DFT results

With HSE06, we obtain for SrAg2MnV2O8 in C2/c a bipolar splitting of 0.05 eV.